Calculated properties

- Ga2InBP4 [R3m, no. 160]: MACE-MPA-0 (machine-learned potential) (remark: without LO-TO splitting) highest zone-center phonon frequency 591 cm⁻¹
- PdIn2 [Fm-3m]: PBEsol (remark: without LO-TO splitting) highest zone-center phonon frequency 154 cm⁻¹
- Bi3AsSe6 [R3m, no. 160], +2% biaxial strain in the (0001) plane, other dimensions held: r²SCAN+D3(BJ) (remark: without LO-TO splitting) highest zone-center phonon frequency 196 cm⁻¹
- Mg3ZnSi2O8 [Cm], +2% uniaxial strain along [001]: PBEsol (remark: without LO-TO splitting) highest zone-center phonon frequency 832 cm⁻¹
- Zn3MgS2Se2 [Pm, no. 6]: PET-MAD-S 1.6 (machine-learned potential) (remark: without LO-TO splitting) highest zone-center phonon frequency 349 cm⁻¹
- Ni2CuSn [I4/mmm]: PBEsol (remark: without LO-TO splitting) highest zone-center phonon frequency 247 cm⁻¹
- Sc3As2S [P-3m1], +2.4% biaxial strain in the (0001) plane: PBEsol (remark: without LO-TO splitting) highest zone-center phonon frequency 287 cm⁻¹
- Zn4HgSe3Te2 [Imm2, no. 44]: PET-OMat-S (machine-learned potential) (remark: without LO-TO splitting) highest zone-center phonon frequency 207 cm⁻¹
- GaAlZr8 [P4/m, no. 83]: r2SCAN (remark: without LO-TO splitting) highest zone-center phonon frequency 242 cm⁻¹
- HfZnN2 [P3m1, no. 156]: PBEsol (remark: without LO-TO splitting) highest zone-center phonon frequency 696 cm⁻¹
- Al2In2PSb3 [R3m, no. 160]: r2SCAN (remark: without LO-TO splitting) highest zone-center phonon frequency 412 cm⁻¹
- Sn2ZrS4Se2 [Cm, no. 8]: rVV10 (remark: without LO-TO splitting) highest zone-center phonon frequency 310 cm⁻¹
- lithium gallium selenide [I-42d, no. 122]: LDA (remark: without LO-TO splitting) highest zone-center phonon frequency 364 cm⁻¹
- Cs4H4TeS3 [Cm, no. 8]: PBEsol (remark: without LO-TO splitting) highest zone-center phonon frequency 3958 cm⁻¹
- RuIr [Pm-3m, no. 221]: vdW-DF2 (remark: doubtful; without LO-TO splitting) highest zone-center phonon frequency 112 cm⁻¹
- α-ruthenium tetraphosphide [P2_1/c, no. 14]: PBEsol (remark: without LO-TO splitting) highest zone-center phonon frequency 513 cm⁻¹
- beta1-Cu3Al [Fm-3m], +2% uniaxial strain along [001], other dimensions held: EAM (force field) (remark: without LO-TO splitting) highest zone-center phonon frequency 256 cm⁻¹
- Sr2Cu [Fm-3m]: PBEsol (remark: without LO-TO splitting) highest zone-center phonon frequency 122 cm⁻¹
- GaIn4P4As [I-4m2, no. 119], at 1 GPa: PET-OMAD-S (machine-learned potential) (remark: without LO-TO splitting) highest zone-center phonon frequency 337 cm⁻¹
- Al2In3P4Sb [R3m, no. 160], +4.5% biaxial strain in the (0001) plane, other dimensions held: PET-OMAD-S (machine-learned potential) (remark: without LO-TO splitting) highest zone-center phonon frequency 406 cm⁻¹
- InAl3P2SbAs [Amm2], at 3 GPa: r2SCAN (remark: without LO-TO splitting) highest zone-center phonon frequency 412 cm⁻¹
- MgAl2TiO6 [R3], -3.6% uniaxial strain along [0001], other dimensions held: rigid-ion Morse (force field) (remark: without LO-TO splitting) highest zone-center phonon frequency 896 cm⁻¹
- Nb2WSi6 [C222], on the lattice of V2WSi6: r2SCAN (remark: without LO-TO splitting) highest zone-center phonon frequency 481 cm⁻¹
- HgGa4P4Te [R3m]: PET-MAD-S 1.6 (machine-learned potential) (remark: without LO-TO splitting) highest zone-center phonon frequency 374 cm⁻¹